Calculated properties

Calculations on Pt(100)/PbClF(001), coincidence cell 2 with r²SCAN+rVV10 yield a minimum distance across the interface d_min of 2.39 Å and an interface dipole (ID) of 0.383 eV.

With r²SCAN+rVV10 with HSE06 band edges, we obtain for a BaSe(100)/Ba3P2O8(0001) junction a valence band offset (film relative to the substrate) of 1.79 eV and a conduction band offset (film relative to the substrate) of -2.60 eV.

Calculations on the InGaAs (18.75% In)/InAlP (43.75% In) heterojunction, pseudomorphic on GaAs(001) with HSE06 with spin–orbit coupling yield a conduction band offset (second layer relative to the first layer) of 0.259 eV, a valence band offset (first layer relative to the second layer) of 0.883 eV, a calculated band gap Eg of the first layer of 1.03 eV and a calculated band gap Eg of the second layer of 2.18 eV.

Calculations on the InGaAs (56.25% In)/In0.25Al0.75As0.875Sb0.125 heterojunction, pseudomorphic on InP(001) with HSE06 with spin–orbit coupling yield a conduction band offset (second layer relative to the first layer) of 0.846 eV, a valence band offset (first layer relative to the second layer) of 0.208 eV, a calculated band gap Eg of the first layer of 0.601 eV and a calculated band gap Eg of the second layer of 1.66 eV.